According to strained cells' stresses (r²SCAN+rVV10), orthorhombic NaGe3P3 in Pmc2_1 (temperature: 300, bands: hse06, carriers: holes, doping: 19) has a longitudinal elastic constant supplied to AMSET of 59 GPa.
According to strained cells' stresses (r²SCAN+rVV10), rhombohedral Rb2Na2Sn2Sb2BrCl in R3m (temperature: 600, bands: hse06, carriers: electrons, doping: 19) has a longitudinal elastic constant supplied to AMSET of 42 GPa.
At the strained cells' stresses (r²SCAN+rVV10) level, orthorhombic Sn3TeSe2 in Pnma (temperature: 600, carriers: electrons, doping: 19) shows a longitudinal elastic constant supplied to AMSET of 50 GPa.
According to strained cells' stresses (r²SCAN), orthorhombic SrNb2O4 in Pbcm has a longitudinal elastic constant supplied to AMSET of 268 GPa.
According to strained cells' stresses (r²SCAN+rVV10), tetragonal LiAuGa2Te4 in I-42m (temperature: 600, bands: hse06, carriers: electrons, doping: 19) has a longitudinal elastic constant supplied to AMSET of 66 GPa.
At the strained cells' stresses (r²SCAN+rVV10) level, orthorhombic Ag2GeTe3 in Cmc2_1 (temperature: 600, bands: hse06, carriers: holes, doping: 19) shows a longitudinal elastic constant supplied to AMSET of 64 GPa.
At the strained cells' stresses (r²SCAN) level, orthorhombic NaPb2LaSe4 in Imma (temperature: 600, bands: hse06, carriers: holes, doping: 19) shows a longitudinal elastic constant supplied to AMSET of 76 GPa.
At the strained cells' stresses (r²SCAN) level, tetragonal MgGa2GeN4 in I-42m (temperature: 300, bands: hse06, carriers: holes, doping: 19) shows a longitudinal elastic constant supplied to AMSET of 315 GPa.
At the strained cells' stresses (r²SCAN) level, tetragonal HgAs2 in P4_12_12 (temperature: 600, bands: hse06, carriers: electrons, doping: 19) shows a longitudinal elastic constant supplied to AMSET of 77 GPa.
According to strained cells' stresses (r²SCAN+rVV10), tetragonal Cd4BeTe5 in I-4 has a longitudinal elastic constant supplied to AMSET of 69 GPa.
According to strained cells' stresses (r²SCAN), half-Heusler ScPdBi (temperature: 300, bands: hse06, carriers: holes, doping: 19) has a longitudinal elastic constant supplied to AMSET of 152 GPa.
According to strained cells' stresses (r²SCAN), tetragonal Rb2CdZn2Sn2Sb6 in I-42m (temperature: 600, bands: hse06, carriers: holes, doping: 19) has a longitudinal elastic constant supplied to AMSET of 67 GPa.
According to strained cells' stresses (r²SCAN), CuHgCdInTe4 in I-4 (temperature: 600, bands: hse06, carriers: holes, doping: 19) has a longitudinal elastic constant supplied to AMSET of 67 GPa.
At the strained cells' stresses (r²SCAN+rVV10) level, monoclinic TlCuHfTe3 in P2_1/m (temperature: 600, bands: hse06, carriers: electrons, doping: 19) shows a longitudinal elastic constant supplied to AMSET of 58 GPa.
According to strained cells' stresses (r²SCAN+rVV10), trigonal CsNa2Sn3Sb3 in P3m1 (temperature: 600, bands: hse06, carriers: electrons, doping: 19) has a longitudinal elastic constant supplied to AMSET of 47 GPa.
At the strained cells' stresses (r²SCAN) level, tetragonal Li2HfTiIr2GeSi in P-4m2 (temperature: 900, bands: hse06, carriers: holes, doping: 19) shows a longitudinal elastic constant supplied to AMSET of 291 GPa.
At the strained cells' stresses (r²SCAN+D4) level, ZrBr2 in P63/mmc (temperature: 600, bands: hse06, carriers: electrons, doping: 19) shows a longitudinal elastic constant supplied to AMSET of 57 GPa.
At the strained cells' stresses (r²SCAN) level, tetragonal Zn2AuGaTe4 in I-42m (temperature: 600, bands: hse06, carriers: holes, doping: 19) shows a longitudinal elastic constant supplied to AMSET of 83 GPa.
At the strained cells' stresses (r²SCAN) level, rhombohedral Ag2HfO3 in R3c (temperature: 900, bands: hse06, carriers: electrons, doping: 19) shows a longitudinal elastic constant supplied to AMSET of 145 GPa.
According to strained cells' stresses (r²SCAN), tetragonal CuAu2TaTe4 in P-42c has a longitudinal elastic constant supplied to AMSET of 56 GPa.
At the strained cells' stresses (r²SCAN+U+rVV10) level, triclinic Na2Ni3O7 in P-1 (temperature: 600, bands: hse06, carriers: holes, doping: 19) shows a longitudinal elastic constant supplied to AMSET of 157 GPa.
According to strained cells' stresses (r²SCAN+rVV10), triclinic Tl4Si2Te5Se in P-1 has a longitudinal elastic constant supplied to AMSET of 39 GPa.
At the strained cells' stresses (r²SCAN+rVV10) level, cubic Li3Bi in Fm-3m (temperature: 300, bands: hse06, carriers: electrons, doping: 19) shows a longitudinal elastic constant supplied to AMSET of 63 GPa.
At the strained cells' stresses (r²SCAN) level, Na2In2Bi2Sb5As in Pmn21 shows a longitudinal elastic constant supplied to AMSET of 39 GPa.